[HSE06+D3(BJ)] C16H22O8 (P-1), at 2 GPa (remark: doubtful: the cell isn't fully relaxed; without LO-TO splitting): highest Γ-point phonon frequency = 3204 cm⁻¹
[EAM (force field)] Ag3Ni5 (Pmm2) (remark: without LO-TO splitting): highest Γ-point phonon frequency = 242 cm⁻¹
[MACE-MPA-0 (machine-learned potential)] Fe4CoNi3 (P4mm) (remark: without LO-TO splitting): highest Γ-point phonon frequency = 254 cm⁻¹
[SevenNet-0 (machine-learned potential)] NiAg7 (C2/m) (remark: without LO-TO splitting): highest Γ-point phonon frequency = 194 cm⁻¹
[DFT (r2SCAN)] Au2Ba4AsP (P2/m) (remark: without LO-TO splitting): highest Γ-point phonon frequency = 197 cm⁻¹
[PET-OMAD-S (machine-learned potential)] Be2Cd3STe4 (Cm) (remark: without LO-TO splitting): highest Γ-point phonon frequency = 540 cm⁻¹
[DFT-PBEsol] SrBiFeNbO6 (R3) (remark: without LO-TO splitting): highest Γ-point phonon frequency = 691 cm⁻¹
[PET-MAD-S 1.6 (machine-learned potential)] CsBrF2 (R-3m) (remark: without LO-TO splitting): highest Γ-point phonon frequency = 472 cm⁻¹
[DFT-PBEsol] WCu6Al5 (Cmmm) (remark: without LO-TO splitting): highest Γ-point phonon frequency = 401 cm⁻¹
[DFT-PBEsol] AgK2F3 (P-3m1) (remark: without LO-TO splitting): highest Γ-point phonon frequency = 281 cm⁻¹
[PET-OMat-S (machine-learned potential)] Ga2CoFeRe2Mo2 (P-4m2) (remark: without LO-TO splitting): highest Γ-point phonon frequency = 243 cm⁻¹
[DFT-PBEsol] CsCdIrCl6 (P312) (remark: without LO-TO splitting): highest Γ-point phonon frequency = 329 cm⁻¹
[DFT (r2SCAN)] WCo4Ga3 (P4/mmm) (remark: without LO-TO splitting): highest Γ-point phonon frequency = 273 cm⁻¹
[EAM (force field)] Au8Fe3 (C2/m) (remark: without LO-TO splitting): highest Γ-point phonon frequency = 179 cm⁻¹
[MACE-MPA-0 (machine-learned potential)] titanium orthosilicate (TiSiO4) (Cmmm) (remark: without LO-TO splitting): highest Γ-point phonon frequency = 833 cm⁻¹
[MACE-MPA-0 (machine-learned potential)] PbHgNaSb (F-43m) (remark: without LO-TO splitting): highest Γ-point phonon frequency = 118 cm⁻¹
[DFT-PBEsol] Mg4Sn3S7 (Imm2) (remark: without LO-TO splitting): highest Γ-point phonon frequency = 321 cm⁻¹
[PET-OMat-S (machine-learned potential)] Cr3Mo5 (P4/mmm) (remark: without LO-TO splitting): highest Γ-point phonon frequency = 285 cm⁻¹
[SevenNet-l3i5 (machine-learned potential)] AgRbCs4O2Se (P4/mmm) (remark: without LO-TO splitting): highest Γ-point phonon frequency = 516 cm⁻¹
[PET-OMat-S (machine-learned potential)] CoIr2Nb (Cmcm) (remark: without LO-TO splitting): highest Γ-point phonon frequency = 226 cm⁻¹
[DFT (LDA)] Al2NiFe (P4/mmm) (remark: doubtful: differences from other cells or methods may come from unequal k-meshes, smearings or other settings; without LO-TO splitting): highest Γ-point phonon frequency = 403 cm⁻¹
[MACE-MPA-0 (machine-learned potential)] Ba2Ga2O5 (Imma) (remark: without LO-TO splitting): highest Γ-point phonon frequency = 816 cm⁻¹
[SevenNet-l3i5 (machine-learned potential)] MoHf3Se6 (R-3) (remark: without LO-TO splitting): highest Γ-point phonon frequency = 243 cm⁻¹
[PET-OMat-S (machine-learned potential)] Au2Pt7Cu5W2 (I-42m) (remark: without LO-TO splitting): highest Γ-point phonon frequency = 193 cm⁻¹